Computed values

Compound  Symmetry  System  Theory  Remark  Result
amorphous indium-gallium oxide (3:1 In:Ga)  -  H atom (of a hydroxyl; nearest O at 0.978 and 2.44 Å; its O has Ga at 1.94 Å (which has 4 O), In at 2.29 Å (5 O), In at 2.35 Å (6 O)) at interstitial H (charge +1; as a hydroxyl; nearest metals Ga at 2.4 Å, In at 2.6 Å, In at 2.7 Å, In at 3.4 Å and In at 3.6 Å)  r2SCAN meta-GGA  such values missed their lab check, which had only other elements; a learned potential made the glass  ²H quadrupole coupling constant C_Q 0.266 MHz; electric-field-gradient (EFG) asymmetry η 0.04
polar orthorhombic (Pca21) Hf0.5Zr0.5O2 with Sr on 6.25% of the cation sites and Ta on 12.5% of the cation sites  -  stress-free, one quasi-random Hf13Zr13Ta4Sr2O64 cell  HSE06 hybrid DFT  not checked against measurements  calculated bandgap (counting any defect levels) 5.23 eV
Sb_Ti-doped TiO₂ anatase (I41/amd) at 3.12% Ti-site occupancy (9.1×10^20 cm^-3)  -  periodic array of neutral dopants, at the undoped r2SCAN lattice  r2SCAN meta-GGA  not checked against measurements  ⟨Δa/a⟩ expected on full cell relaxation 0.165 %; c-axis lattice strain upon cell relaxation -0.036 %; lattice strain perpendicular to the c axis upon cell relaxation 0.265 %; linear lattice strain per unit dopant concentration 1.80 Å^3; calculated lattice-strain component of ΔEg upon doping -0.018 eV
the reaction AlH3(N(CH3)3)* → AlH3* + N(CH3)3* on Mo(110) precovered with 3.6 N(CH3)2 per nm²  -  1.12 nm² cell  harmonic transition-state theory on r2SCAN+rVV10//rev-vdW-DF2  the same calculation in rev-vdW-DF2 missed its lab check on clean surfaces' barriers; the layer rearranges into a higher form than its reference, and a lower one may exist; it may split as it lands; no saddle, and the path may rise further; may be too fast, as any rise to the separated fragments isn't counted  log10 k_fwd (s⁻¹) at 200 °C -4.2; log10 k_fwd (s⁻¹) at 300 °C -0.9; log10 k_fwd (s⁻¹) at 400 °C 1.4
the aqueous cleavage of the Ge-O bond of Ge(OH)3-OGe(OH)3 (a cluster model of GeO2) by F⁻  -  1 further explicit water, etchant at 1 mol/L, associative path  ωB97M-V/C-PCM//B3LYP-D4  this method missed its lab check; with so few waters the barrier may be far off  largest free energy barrier at 25 °C measured from the reactants or any preceding minimum 62.6 kJ mol⁻¹; log10 of the per-bond transition state theory rate in s⁻¹ at 25 °C in 1 M etchant 1.8
hexagonal germanium dioxide  -  nitrogen atom occupying an oxygen lattice site (N_O), net spin 1 μB at charge +2 and 2 μB at charge +1, in a metastable form at charge +1  DD-r2SCAN  it has rearranged away from the named sites; the same atoms are lower as another defect; from an extrapolated curve; such barriers missed their lab check, and real ones can be far lower  ΔEb for electron capture, q = +2 (classical, from potential energy curves along the configuration coordinate) 0.79 eV
Te-substituted 2H-MoS₂ (P63/mmc, 2.08% of S replaced, N_Te = 7.7×10²⁰ cm⁻³)  -  bulk layered crystal, periodic array of neutral dopants, at the undoped r2SCAN+rVV10 lattice, no spin-orbit coupling  TASK on r2SCAN+rVV10 geometries  the same calculation in HSE06 missed its lab check; other states lie between the host-like edges; the band edge that is followed isn't the host's outermost in this method  calculated bandgap shift upon doping, measured between the host-like band edges -0.042 eV
copper (Cu)  Fm-3m, no. 225  (100) cleavage with Mg replacing Cu atoms at the fracture plane, 3.92 Mg per nm² or 1 per 4 primitive cells of the plane, neutral cell, cut between atomic planes 1.79 Å apart  r2SCAN meta-GGA  -  traction at a rigid opening displacement of 0.25 Å 15.8 GPa; traction at a rigid opening displacement of 0.45 Å 20.5 GPa; traction at a rigid opening displacement of 0.59 Å 21.2 GPa; traction at a rigid opening displacement of 0.65 Å 21.2 GPa; traction at a rigid opening displacement of 0.9 Å 18.9 GPa; traction at a rigid opening displacement of 1.4 Å 11.9 GPa
clean Ir(111)  -  band of the umbrella of CH3 bonded to N (mixed with the antisymmetric deformation of CH3 bonded to N; 3 modes per cell) at the reacting site before the step NMe2* + H* → HNMe2 (earlier: HNMe2 dissociates at a bond to H), 1.0 nm² cell  DFT (PBEsol)  such values missed their lab check in r2SCAN+rVV10  harmonic vibrational frequency (intensity-weighted average) 1373 cm-1
wurtzite gallium nitride  -  interstitial gold atom (Auᵢ), charge 0, spin 1/2, about C1 symmetry, nucleus: Au with 2 N at 1.99 to 2.04 Å and 5 Ga at 2.29 to 2.69 Å, part of the defect, 2.29 Å from the atom with the most spin  r2SCAN on HSE06 geometries  -  Voronoi spin population of the atom 0.011 electrons
polar orthorhombic (Pca21) HfO₂ with Gd on 6.25% of the cation sites and compensating vacancies on 1.56% of the O sites  -  (111) film at -2% biaxial strain, one quasi-random Hf30Gd2O63 cell, uniform polarization reversal through the tetragonal structure  HSE06 on r2SCAN+rVV10 geometries  4f levels left out  calculated bandgap (at the transition state) 5.31 eV
zinc-blende gallium phosphide  -  rhodium atom occupying a gallium lattice site (Rh_Ga), net spin 3 μB at charge -1 and 2 μB at charge -2  HSE06 hybrid DFT  such energies were too low in their lab check  Eem for electron capture at q = -1 (vertical, if radiative) 0.27 eV; vertical absorption energy for exciting an electron from the defect at charge -2 to the conduction band 0.67 eV; vertical emission energy for radiative hole capture at charge state -2 1.59 eV; vertical absorption energy for exciting a valence band electron to the defect at charge -1 1.99 eV